First-principles data

compound & symmetry & system & functional & surface energy [J/m²] \\
\hline
RhSmSr₃O₆ & R3̄c & (112̄0) surface plane & DFT-r2SCAN & 0.9 \\